Calculated properties

Within DFT-HSE06, a substitutional vanadium impurity at the Hf site in monoclinic hafnia in P2₁/c, no. 14 (net spin 0 μB at charge +1 and 1 μB at charge 0) (remark: the host also self-traps holes; such barriers missed their lab check, and real ones can be far lower) is found to have a classical barrier to hole trapping by the defect in charge state 0, from configuration-coordinate curves of 0.13 eV and a hole capture barrier from Marcus theory (initial charge state 0) of 0.05 eV.
Within DFT-PBEsol, polar orthorhombic (Pca21) HfO₂ with Er on 12.5% of the cation sites and compensating vacancies on 3.12% of the O sites (stress-free, one quasi-random Hf28Er4O62 cell, single domain, axis 1 the long one and 3 along the polarization as counted from fluorite) (remark: not checked against measurements) is found to have a piezoelectric stress constant e33 of -0.60 C m⁻², a piezoelectric stress constant e31 of 0.07 C m⁻², a piezoelectric stress constant e32 of -0.98 C m⁻², a piezoelectric stress constant e15 of 0.27 C m⁻² and a piezoelectric stress constant e24 of 0.70 C m⁻².